Calculated properties

HSE06+SOC predicts that electrons in Ag2GeTeS2 in Imm2 has a thermopower S with 1e+18 carriers/cm³ at 300 K of -283 uV/K, a thermopower S with 1e+19 carriers/cm³ at 300 K of -132 uV/K, a thermopower S with 1e+20 carriers/cm³ at 300 K of -98 uV/K and a thermopower S with 1e+21 carriers/cm³ at 300 K of -25 uV/K.
r²SCAN+SOC predicts that holes in SrMg2Bi2 in P-3m1 (remark: The undoped crystal's own electrons and holes change the coefficient by 10 μV/K or more up to 10¹⁸ per cm³ at 600 K and up to 10¹⁹ at 900 K, and the second set's often at heavier doping and lower temperature too. Those values hang on the gap, and on giving electrons and holes the same relaxation time. r2SCAN usually makes a gap too narrow. HSE06 gives these bands a gap of 0.50 eV) has a thermopower S with 1e+18 carriers/cm³ at 300 K of 391 uV/K, a thermopower S with 1e+19 carriers/cm³ at 300 K of 202 uV/K and a thermopower S with 1e+20 carriers/cm³ at 300 K of 65 uV/K.
r²SCAN+SOC gives conduction electrons in AgIn₂AsS₂ in I4̄m2 (remark: The undoped crystal's own electrons and holes change the coefficient by 10 μV/K or more up to 10¹⁸ per cm³ at 600 K and up to 10¹⁹ at 900 K, and the second set's often at heavier doping and lower temperature too. Those values hang on the gap, and on giving electrons and holes the same relaxation time. r2SCAN usually makes a gap too narrow. HSE06 gives these bands a gap of 0.77 eV) a thermopower S with 1e+18 carriers/cm³ at 300 K of -163 uV/K and a thermopower S with 1e+19 carriers/cm³ at 300 K of -58 uV/K.
r²SCAN+SOC predicts that valence-band holes in elpasolite K₂NaScF₆ (remark: The holes are so heavy that they may hop rather than move in bands, which the calculation assumes) has a thermopower S with 1e+18 carriers/cm³ at 300 K of 827 uV/K, a thermopower S with 1e+19 carriers/cm³ at 300 K of 629 uV/K, a thermopower S with 1e+20 carriers/cm³ at 300 K of 431 uV/K and a thermopower S with 1e+21 carriers/cm³ at 300 K of 233 uV/K.